Simulation summary

- orthorhombic HfNb3O8 (Pmmm, orthorhombic): DFT-PBEsol formation energy -2.85 eV atom⁻¹